When a Cl atom (bonded to Nb; Cl-Nb 2.37 Å) of intact adsorbed NbCl5 on bare, unpassivated (0001) surface of the α polymorph of Al2O3 (coverage = 0.73/nm2) is calculated with r2SCAN ΔSCF on r2SCAN+rVV10 geometries (remark: not checked against measurements; at best metastable, as a reacted form is lower), the initial-state part of the Cl 2p3/2 BE shift, referenced to Cl bonded to Nb in gaseous NbCl5, mean over 5 such atoms is -1.28 eV. When a Cl atom (bonded to 2 F, and to O of the surface) of intact adsorbed ClF3 on amorphous HfO2 with 6.7 F per nm² (coverage 0.84 per nm²) is calculated with r2SCAN ΔSCF on r2SCAN+rVV10 geometries (remark: not checked against measurements; one small patch, and a learned potential made the glass; the surface is metastable, as it has a lower form; partly dissociated, with a bond stretched by over 18%; at best metastable, as a reacted form is lower), the Cl 2p3/2 CLS in the initial-state approximation, relative to Cl bonded to 3 F in an isolated ClF3 molecule is -0.56 eV. When a Cl atom (bonded to W) of intact adsorbed WCl5 on Mo(110) (clean surface) (coverage = 0.89/nm2) is calculated with r2SCAN ΔSCF on r2SCAN+rVV10 geometries (remark: not checked against measurements; at best metastable, as a reacted form is lower), the Cl 2p3/2 BE shift, initial-state part (adsorbate-free surface WF added, reference: Cl bonded to H in gas-phase HCl) is -1.72 eV. We ran r2SCAN ΔSCF on r2SCAN+rVV10 geometries on a Cl atom (in Cl4Mo; bonded to Mo, and to Ag of the surface; one of 3 alike) of the adsorbed product of the step MoCl5 → MoCl4* + Cl* on Ag(111) (clean surface) (coverage = 0.87/nm2) (remark: not checked against measurements; may be in another magnetic state; the product may have lower forms) and found that its Cl 2p3/2 BE shift, initial-state part (adsorbate-free surface WF added, reference: Cl bonded to H in gas-phase HCl) is -0.32 eV.